According to HSE06, Ti5WO13 (space group P-1) has a computed band gap Eg of 3.54 eV. According to r2SCAN+rVV10, PtTl2As4Se8(011) surface (space group P-1, #2) has an ionisation energy of 5.23 eV. According to Meep, on r2SCAN, BaIr4Si4 (space group I4/m) (gap: HSE06) has a mask ΔBF between two pitches of 5.6 nm and a photomask dense-line image contrast of 97.4 %. At the r2SCAN level, ZnMnP7 (space group P1, #1) shows a formation energy per atom of -0.20 eV per atom. At the r2SCAN+rVV10 level, Bi2GeTeO8 (space group P-1, #2) shows a cell volume per atom of 12.1 Å^3/atom. According to r2SCAN, Ag3Li4Se (space group Cmcm, #63) has a computed band gap Eg of 0.00 eV. At the Boltzmann equation in PET-MAD, on a structure that the potential relaxed and DFT didn't level, GaCuGe2P4 (space group I-4, #82) (temperature: 300) shows a proportion of lattice thermal conductivity due to interband phonon tunnelling at room temperature (Boltzmann transport, machine-learned interatomic potential) of 0.39 %, a relative contribution of four-phonon processes to the scattering of heat-carrying modes at room temperature, from the Boltzmann transport equation with a machine-learned potential of 11.7 %, a MLIP-BTE mean free path Λ50 at 50% thermal conductivity accumulation at room temperature of 333.8 nm, an aa component of the lattice thermal conductivity tensor at room temperature (phonon Boltzmann equation, ML interatomic potential) of 34.44 W/m·K, a lattice thermal conductivity along the b axis at room temperature from the Boltzmann transport equation with a machine-learning potential of 34.44 W/m·K and a lattice thermal conductivity κL in the c direction at room temperature from the phonon BTE with a machine learning interatomic potential of 33.61 W/m·K. According to r2SCAN, Zr4Sc6MgLiN12 (space group Fmm2, #42) (spin-orbit: if heavy) has an electrical resistivity due to phonon scattering at room temperature in the direction of highest conductivity (r²SCAN plus any spin-orbit coupling correction) of 23.80 μΩ-cm, a resistivity along the most resistive direction divided by that along the least resistive (r²SCAN, any spin-orbit correction included) of 1.57, a Ziman resistivity ρe-ph at T = 77 K (r²SCAN plus SOC correction, if any) of 1.35 μΩ-cm, a relative temperature coefficient of the electron-phonon resistivity, d(ln ρ)/dT, at room temperature of 0.512 % per K, an electron transport relaxation time τtr at room temperature (Drude model, r2SCAN, incl. any SOC correction) of 20.0 fs and a bare plasma frequency from the r2SCAN functional, after any correction for spin-orbit effects of 2.83 eV. At the HSE06 level, PtGaIrTeS2 (space group P21) shows a computed band gap Eg of 0.36 eV. At the r2SCAN with independent particles and HSE06's gap, where absorption reaches 1 per μm level, Pb4La2O7 (space group P-1) (remark: by direct transitions alone, 0.26 eV above the indirect gap) shows a photon energy at which the absorption coefficient reaches 1 μm⁻¹ of 2.66 eV. At the HSE06 level, IrAlTeO6 (space group P-421m, #113) shows a computed band gap Eg of 1.42 eV. At the r2SCAN+rVV10 level, Ge3TeSe2 (space group P3m1, #156) shows a net magnetic moment μ of 0.00 μB per atom. According to r2SCAN, AlZn3Ni8Nb4 (space group Pm-3m, #221) has a computed band gap Eg of 0.00 eV. At the r2SCAN+rVV10 level, Sc14LiNa6As7S14(2-1-11) surface (space group P-3, #147) shows a surface energy γ of 0.86 J/m^2. According to r2SCAN, Nb3Mn2CaO9(10-10) surface (space group P3c1, #158) has a surface energy γ of 1.07 J/m^2. At the r2SCAN level, Al11Mg4Ge4BN20 (space group P1, #1) shows a highest piezoelectric coupling k² for thickness-shear vibration of 7.7 %, a highest e31,f of a substrate-clamped film of 0.98 C m⁻² and a largest ratio of the squared effective piezoelectric coefficient e31,f to the absolute permittivity of 10.9 GPa. According to Boltzmann equation in r2SCAN, BiYRa2O6 (space group Fm-3m, #225) (temperature: 300) has an average lattice thermal conductivity at room temperature from the Boltzmann transport equation with r2SCAN of 3.80 W/m·K, a worst-direction phonon thermal conductivity kph at room temperature (Boltzmann transport, r2SCAN) of 3.80 W/m·K, a ratio of maximum to minimum directional lattice thermal conductivity at room temperature from the Boltzmann transport equation with the r2SCAN functional of 1.00, an average frequency-normalised phonon linewidth at room temperature (Boltzmann transport, r2SCAN) of 2.75 % and a fractional contribution of intermode tunnelling to κph at room temperature from the phonon Boltzmann equation in r2SCAN of 7.55 %. According to r2SCAN, Hg4Lu3Dy (space group Im-3m, #229) (remark: 4f moments left out) has a net magnetic moment μ of 0.00 μB per atom. At the r2SCAN level, ordered PrDyBiO4Br0.5Cl0.5 (space group P4mm, #99) (remark: 4f levels left out) shows a computed band gap Eg of 1.97 eV. At the HSE06 level, Li2LaGaS4 (space group I-42m) shows a net magnetic moment μ of 0.00 μB per atom. According to r2SCAN, Re2SiO6 (space group P-31m, #162) has a formation energy per atom of -2.02 eV per atom. At the r2SCAN+U level, TiNi3Li2O8 (space group P212121, #19) shows a mass density of 4.51 g/cm^3 and a ΔE vs. competing phases of 38 meV/atom. According to r2SCAN, Al3Zn(110) surface (space group Pm-3m, #221) has a surface energy γ of 0.96 J/m^2. At the r2SCAN level, the (10-17) surface of AgScO2 (space group R-3m) shows a surface energy γ of 0.59 J/m^2.